{"compound": "clean Co(0001)", "system": "ordered monolayer of the thiol C12H23F3S (R-SH → RS* + ½ H2, R = 12,12,12-trifluorododecyl), packing density 4.76 molecules/nm², 1 per supercell", "method": "r2SCAN+rVV10 on rev-vdW-DF2 geometries", "remark": "not checked against measurements; uncertain by about 0.2 μB", "spin moment change Δms of the FM slab on coating [μB per molecule]": 0.0}